Computed values

W3Cr3Ga2 (Pmm2) was studied in PET-OMat-S (machine-learned potential), where its volume equals 14 Å³ per atom.
Ta2NbCN2 (Amm2) was studied in rev-vdW-DF2, where its volume equals 12 Å³ per atom.
HfZr3O8 (P-42m) was studied in GW (G0W0@PBEsol), where its computed smallest direct gap equals 5.923 eV.
Within vdW-DF-cx, TaMoN2 (Imm2) is found to have a density of states within about 0.2 eV of the Fermi level of 0.348 states/eV per atom and a mean Fermi velocity of 5.013 10⁵ m/s.
Ge2V2Te5 (P-3m1) was studied in rVV10, where its volume equals 27 Å³ per atom.
V3PdCu3Mg (P4mm) was studied in r²SCAN (remark: doubtful: the average over energy may be far from the value at the Fermi level itself, and can even change the other way), where its density of states within about 0.2 eV of the Fermi level equals 0.536 states/eV per atom.
Within GGA-PBE, BaPbTi2O6 (Amm2) (-0.75% biaxial strain in the (001) plane) is found to have an energy relative to the unstrained cell of 1.443 meV/atom and a mean in-plane stress, positive in tension of -2.400 GPa.
Y2GeSiO7 (Cm) (-1% biaxial strain in the (010) plane) was studied in HSE06@PBE, where its computed smallest direct gap equals 6.200 eV.